DFT results

Calculations on an O vacancy with 2 N in place of 2 O beside it near the interface of orthorhombic Hf0.5Zr0.5O2(100) on amorphous Al2O3 (0.7 Å into the amorphous Al2O3 from interface 1) with TASK (remark: one site in one model; one charge is only metastable; the same calculation in HSE06 missed its lab check) yield an ε(-1/-2) − E_VBM (orthorhombic Hf₀.₅Zr₀.₅O₂) of 5.31 eV.